1. Zr2TiN3 [Immm], neutral N vacancy: r2SCAN ΔM_tot per vacancy 0.00 μB